Within r2SCAN, Rh2CoGa (space group P4/mmm) is found to have a CIE 1976 lightness of 78, a CIELAB a* (+ red, − green) of 2, a colour coordinate b* of 1 and a CIELAB chroma of 2.

Zr₂TiAgC (space group No. 123) was studied in r2SCAN, where its CIE 1976 lightness equals 75, its CIELAB a* (+ red, − green) equals -2, its colour coordinate b* equals -1 and its CIELAB chroma equals 3.

Within r2SCAN, Y4Mg2C (space group Cmmm) is found to have a CIE 1976 lightness of 76, a CIELAB a* (+ red, − green) of -2, a colour coordinate b* of 4 and a CIELAB chroma of 4.

Ca₂Pd₃CuSi₄ (space group No. 115) was studied in r2SCAN, where its CIE 1976 lightness equals 85, its CIELAB a* (+ red, − green) equals -1, its colour coordinate b* equals 12 and its CIELAB chroma equals 12.

Within r2SCAN, Ta₄Mo₅ (space group No. 139) is found to have a CIE 1976 lightness of 80, a CIELAB a* (+ red, − green) of 3, a colour coordinate b* of -1 and a CIELAB chroma of 3.

Sc₃Cu₂Ge₄ (space group No. 12) was studied in r2SCAN, where its CIE 1976 lightness equals 77, its CIELAB a* (+ red, − green) equals -1, its colour coordinate b* equals 2 and its CIELAB chroma equals 2.

Co₃Ga (space group No. 59) was studied in r2SCAN, where its CIE 1976 lightness equals 85, its CIELAB a* (+ red, − green) equals 0.00, its colour coordinate b* equals 8 and its CIELAB chroma equals 8.

Within r2SCAN, MgHf₂ZrN (space group No. 123) is found to have a CIE 1976 lightness of 75, a CIELAB a* (+ red, − green) of 3, a colour coordinate b* of -3 and a CIELAB chroma of 4.